DFT results

We ran r2SCAN on Pd8Bi2Sb in #12 and found that its shear modulus G is 24 GPa and its E-modulus is 67 GPa.
We ran r²SCAN+U on CoTa2O6 in #136 and found that its shear modulus G is 91 GPa and its E-modulus is 238 GPa.
We ran r2SCAN on ZrSiPo in #129 and found that its shear modulus G is 27 GPa and its E-modulus is 67 GPa.
When Sr8CaCu7F32 in #71 is calculated with r²SCAN+U, the shear modulus G is 26 GPa and the E-modulus is 69 GPa.
We ran r²SCAN+rVV10 on Zn2Ni(BC4N4)3(CN)4 in #156 and found that its shear modulus G is 6 GPa and its E-modulus is 15 GPa.
We ran r2SCAN on AgBiTe2 in #166 and found that its shear modulus G is 19 GPa and its E-modulus is 51 GPa.
When MgNi3P2 in #12 is calculated with r2SCAN, the shear modulus G is 65 GPa and the E-modulus is 171 GPa.
We ran r²SCAN+rVV10 on L10 CoPt in #123 and found that its shear modulus G is 106 GPa and its E-modulus is 278 GPa. In experiments on CoPt (phase not stated), the Young's modulus is 196.13 GPa (tempered after quenching, partly ordered).